Task: estimate the r2SCAN result for an O atom (bonded to 2 In and 1 Ga; 2.60 Å from the defect) at an O vacancy holding one H (charge -1; as H on metal; the missing O was bonded to 2 In and 2 Ga; nearest metals In at 1.9 Å, Ga at 1.9 Å, Ga at 2.1 Å, In at 2.6 Å and Ga at 3.5 Å) in indium gallium oxide (amorphous, 2 In per 1 Ga) (remark: such values missed their lab check; a learned potential made the glass; metals trap two of the electrons, and in HSE06 such forms are almost never as stable as charge +1).
Answer: ¹⁷O quadrupole coupling C_Q (eQV_zz/h) 4.91 MHz and EFG asymmetry parameter η 0.48

Q: What does r2SCAN give for an O atom (bonded to 2 In and 1 Ga; 3.10 Å from the defect) at interstitial H (charge +1; as a hydroxyl; nearest metals Ga at 2.4 Å, Ga at 2.5 Å, Ga at 2.9 Å, Ga at 2.9 Å and In at 3.4 Å) in amorphous InGaZnO_x (In/Ga/Zn molar ratio 2/3/1) (remark: such values missed their lab check; a learned potential made the glass)?
A: The ¹⁷O quadrupole coupling C_Q (eQV_zz/h) is 4.47 MHz and the EFG asymmetry parameter η is 0.63.

Q: What does r2SCAN give for an O atom (neighbours Zn at 1.98 Å (which has 4 O), Ga at 2.01 Å (5 O), In at 2.14 Å (5 O), In at 2.37 Å (4 O); 2.31 Å from the defect) at an O vacancy with one H 4.0 Å away (charge -1; as H on metal; the missing O was bonded to 2 In and 2 Zn; the metals nearest to the vacant site are In at 1.3 Å, In at 1.7 Å, In at 2.8 Å, Zn at 3.8 Å and Ga at 3.8 Å) in amorphous InGaZnO_x (In/Ga/Zn molar ratio 3/1/2) (remark: such values missed their lab check; a learned potential made the glass; metals trap two of the electrons, and in HSE06 such forms are almost never as stable as charge +1)?
A: The ¹⁷O quadrupole coupling C_Q (eQV_zz/h) is -2.13 MHz and the EFG asymmetry parameter η is 0.42.

Task: estimate the r2SCAN result for an O atom (bonded to 1 In and 3 Zn; 3.14 Å from the defect) at interstitial H (charge -1; as H on metal; nearest metals Zn at 1.6 Å, Zn at 1.9 Å, In at 2.0 Å, Zn at 2.2 Å and In at 3.4 Å) in amorphous In-Ga-Zn oxide (In:Ga:Zn = 5:1:6) (remark: such values missed their lab check; a learned potential made the glass; usually not the lowest form at this charge; the sign means little, as η is near 1).
Answer: ¹⁷O quadrupole coupling C_Q (eQV_zz/h) -1.86 MHz and EFG asymmetry parameter η 0.92

Q: What does HSE06 on r2SCAN geometries give for an O atom (bonded to 1 Ga and 2 Zn; 2.70 Å from the defect) at an O vacancy (charge +2; the missing O was bonded to 1 In and 2 Ga; nearest metals Ga at 2.0 Å, In at 2.6 Å, Zn at 2.8 Å, Ga at 2.8 Å and Ga at 3.2 Å) in low-density amorphous structure of InGaZnO4 at 5.24 grams per cubic centimetre (remark: such values missed their lab check; a learned potential made the glass; includes a lasting rearrangement of the glass)?
A: The ¹⁷O quadrupole coupling C_Q (eQV_zz/h) is 5.40 MHz.

Q: What does HSE06 on r2SCAN geometries give for an O atom (bonded to 1 In and 2 Ga; 2.88 Å from the defect) at an O vacancy (charge +2; the missing O was bonded to 1 In, 1 Ga and 1 Zn; nearest metals Ga at 2.0 Å, Zn at 2.3 Å, In at 2.8 Å, Ga at 3.1 Å and Zn at 3.1 Å) in amorphous InGaZnO_x (In/Ga/Zn molar ratio 1/4/1) (remark: such values missed their lab check; a learned potential made the glass; includes a lasting rearrangement of the glass)?
A: The ¹⁷O quadrupole coupling C_Q (eQV_zz/h) is 5.90 MHz.

Q: What does LAK on r2SCAN geometries give for an O atom (bonded to 3 Ga; to 3 Ga and 1 Zn without the defect; 2.89 Å from the defect) at an O vacancy (charge 0; the missing O was bonded to 3 Ga; nearest metals Ga at 1.6 Å, Ga at 1.7 Å, Ga at 2.1 Å, Zn at 2.8 Å and Ga at 3.0 Å) in gallium zinc oxide (amorphous, 5 Ga per 1 Zn) (remark: such values missed their lab check; a learned potential made the glass)?
A: The ¹⁷O quadrupole coupling C_Q (eQV_zz/h) is 4.11 MHz.

Task: estimate the r2SCAN result for an O atom (bonded to 4 In; to 3 In without the defect; 3.95 Å from the defect) at interstitial H (charge -1; as a hydroxyl; nearest metals In at 2.5 Å, In at 2.6 Å, In at 2.6 Å, In at 2.7 Å and In at 3.0 Å) in amorphous In2O3 (remark: such values missed their lab check; a learned potential made the glass; it may ionize in a larger cell; metals trap two of the electrons, and in HSE06 such forms are almost never as stable as charge +1; includes a lasting rearrangement of the glass).
Answer: ¹⁷O quadrupole coupling C_Q (eQV_zz/h) -3.35 MHz and EFG asymmetry parameter η 0.60